r2SCAN with HSE06 band edges gives the point defect Ag_i in α-AgSbS2 (space group C2/c, #15) (in the growth that favours it most) an energy of defect formation with the Fermi level at the gap centre of 0.69 eV.
r2SCAN with HSE06 band edges gives the point defect Li_Sr in Ba5SrO6 (space group C2/m, #12) (in the growth that favours it most) an energy of defect formation with the Fermi level at the gap centre of 0.64 eV.